Simulation summary

tetragonal ZnAgCd2 (space group P4mm), lattice fixed to that of Au2AgZn
functional: r2SCAN
resistivity times mean free path, ρλ (along c): 10.70 10⁻¹⁶ Ω m²

tetragonal AgSb (space group I41/amd)
functional: PBEsol
resistivity times mean free path, ρλ (along c): 7.938 10⁻¹⁶ Ω m²

tetragonal ZnCuPtTi (space group I-4m2)
functional: r2SCAN
resistivity times mean free path, ρλ (along c): 11.16 10⁻¹⁶ Ω m²

tetragonal PtTiSr (space group P4/nmm)
functional: PBEsol
remark: doubtful: two programs disagree under PBEsol
resistivity times mean free path, ρλ (along c): 101.3 10⁻¹⁶ Ω m²

Ag5Cu (space group P-3m1)
functional: PBEsol
resistivity times mean free path, ρλ (along c): 8.673 10⁻¹⁶ Ω m²

PdInSn (space group P42/mmc)
functional: r2SCAN
resistivity times mean free path, ρλ (along c): 13.88 10⁻¹⁶ Ω m²

tetragonal ZrLuGe (space group P4/nmm)
functional: r2SCAN
resistivity times mean free path, ρλ (along c): 47.34 10⁻¹⁶ Ω m²

tetragonal Cu3AuY2 (space group P4mm)
functional: PBEsol
resistivity times mean free path, ρλ (along c): 25.38 10⁻¹⁶ Ω m²